Calculated properties

According to r²SCAN, KScTi<sub>2</sub>O<sub>6</sub> (Pmc2<sub>1</sub>) has a formation energy of -3.21 eV per atom.